DFT results

When the initial uptake of (ethylcyclopentadienyl)(pyrrolyl)ruthenium after the inhibitor aniline (100 Pa; a layer with a one-molecule gap in each cell wherever it stays) on bare Ru(0001) versus amorphous SiO2 with 4.1 OH per nm² (precursor at 10 Pa) is calculated with transition-state theory on optB88-vdW//r²SCAN+rVV10 (no better than guessing on published processes) (remark: r2SCAN+rVV10 missed its lab check on sticking probabilities; first steps on ideal surfaces, not a film's selectivity; one patch of a glass that a learned potential made; the slab has a lower form; this approach missed its lab check on selectivity; uptake on Ru(0001) may be too high; uptake on SiO2 is rough), the log10 of the uptake rate ratio of Ru(0001) to SiO2 at 150 °C is 0.0 and the log10 of the uptake rate ratio of Ru(0001) to SiO2 at 350 °C is 2.1.